Calculated properties

At the DFT-r2SCAN level, the (010) surface of Co4HfZrSi4 (C2/m) (3.7 Å film) shows a surface formation energy of 2.58 J m⁻².

At the DFT-PBEsol level, the (101) surface of ThCr2Si2-type BaRh2As2 (I4/mmm) (7.7 Å film) shows a surface formation energy of 0.88 J m⁻².

At the LAK level, monoclinic ZrHf4Se10 (C2/m, #12) shows a calculated band gap Eg of 0.89 eV.

According to DFT-PBEsol, the (001) facet of rocksalt CsCl (Fm-3m, #225) (d_slab = 13.8 Å) has a mean NN distance of 3.403 angstrom, a slab thickness between the outermost nuclei of 10.29 angstrom and a closest atom–atom distance of 3.399 angstrom.